Calculated properties

When the recoil ejection of AlCl from the surface of Cl-modified Al(110) (1.1 Cl nm⁻² added to the bare surface) (kick along the outward normal to the group fragment of 1 Al and 1 Cl as a whole, which has 7 Al-Al bonds to the surface and whose Al lies 2.15 Å below the highest atom, 0.90 nm² cell at 0 K) is calculated with r2SCAN molecular dynamics (remark: not checked against measurements), the outward kinetic energy left to the fragment of 1 Al and 1 Cl once it has escaped (estimated after a recoil of 2.704 eV) is 0.05 eV, the outward kinetic energy left to the fragment of 1 Al and 1 Cl once it has escaped (estimated after a recoil of 2.853 eV) is 0.20 eV and the outward kinetic energy left to the fragment of 1 Al and 1 Cl once it has escaped (estimated after a recoil of 3.681 eV) is 1.04 eV.